Crystal; System; Functional; Remark; Lower limit of log10 of the uptake rate on Mo(110) over that on hydroxylated cristobalite (250 °C); Lower limit of log10 of the uptake rate on Mo(110) over that on hydroxylated cristobalite (400 °C); Upper limit of log10 of the uptake rate on Mo(110) over that on hydroxylated cristobalite (250 °C); Upper limit of log10 of the uptake rate on Mo(110) over that on hydroxylated cristobalite (400 °C)
bare Mo(110) versus α-cristobalite SiO2(101) with 4.9 single silanols per nm²; initial uptake of MoOCl4 with no inhibitor, precursor at 10 Pa; transition-state theory on optB88-vdW//r2SCAN+rVV10 (no better than guessing on published processes); "r2SCAN+rVV10 missed its lab check on sticking probabilities; first steps on ideal surfaces, not a film's selectivity; the limits are for a further step that takes 1 s or no time; this approach missed its lab check on selectivity; uptake on Mo(110) may be too high; uptake on hydroxylated cristobalite may be too low"; 0.9; 1.6; 2.1; 2.6